Computed values

[DD-RSH-CAM] C4O2Se4 (space group P21/c), (010) in-plane biaxial strain of +1.5%: calculated band gap = 4.72 eV
[r2SCAN+D3(BJ)-ATM] C14H4S12 (space group P-1), (010) in-plane biaxial strain of +2.4%: hole mass (harmonic mean over directions) = 1.903 m_e, energy relative to the unstrained cell = 2.050 meV/atom, mean in-plane stress, positive in tension = 0.643 GPa
[rev-vdW-DF2] Sc2Rh4ZnIn (space group R-3m): density of states within about 0.2 eV of the Fermi level = 0.343 states/eV per atom
[MN15-L] Mn3Co4Pt (space group P-4m2) (remark: doubtful): density of states within about 0.2 eV of the Fermi level = 0.643 states/eV per atom, spin polarisation near the Fermi level = -46.05 %, largest spin moment on one atom = 4.074 μB
[hybrid DFT (HSE06)] chalcopyrite zinc germanium arsenide (space group I-42d), P = 0.5 GPa: calculated smallest direct gap = 1.071 eV [expt.: ZnGeAs2 (chalcopyrite, I-42d) at ambient pressure: band gap = 1.15 eV (at Γ)]
[hybrid DFT (HSE06)] ScTa2Ga4 (space group I4/mmm), (001) in-plane biaxial strain of +1.5%: volume = 17.6 Å³/atom
[SevenNet-l3i5 (machine-learned potential)] Fe2CuCo2NiGa2 (space group P-4m2): formation energy = -0.19 eV/atom
[PET-MAD-S 1.6 (machine-learned potential)] La6As2SbBi3 (space group C2/m), (010) in-plane biaxial strain of +2%: volume = 34.8 Å³/atom